Computed values

GGA-PBEsol predicts that CaSiGe (R3m, no. 160) has a volume of 22.7 A^3/atom.
PBE+D3(BJ) gives a free-standing 2D crystal of Mo2ReS5Se (Cm, no. 8) (N = 2 layers) a cleavage energy E_cl of 0.61 J/m².